Calculated properties

At the LAK on r²SCAN geometries level, an O atom (bonded to 1 In, 1 Ga and 1 Zn; 3.19 Å from the defect) at an O vacancy holding two H (charge 0; as two H on metals; the missing O was bonded to 2 Ga and 1 Zn; nearest metals Ga at 1.9 Å, Zn at 2.1 Å, Ga at 2.2 Å, In at 3.4 Å and Ga at 3.7 Å) in low-density non-crystalline InGaZnO4 (mass density 5.24 g/cm³) (remark: such values missed their lab check; a learned potential made the glass; the sign means little, as η is near 1) shows a quadrupole coupling C_Q of ¹⁷O of 4.71 MHz.